Calculated properties

PBEsol run on Be2ZnCl6 [C222] finished: volume = 28 Å³ per atom
PET-OMat-S (machine-learned potential) run on WSiC2 [P3m1] finished: bulk modulus = 219 GPa